NaCl-type LaO; PW91; atomic volume: 17.3 Å³ per atom
Lu6ZnPbC2 (space group P4/mmm); DFT (PBEsol); atomic volume: 20.7 Å³ per atom